When BaPbHf₂O₆ (Pmm2) is calculated with LDA, the calculated Eg^dir is 3.670 eV.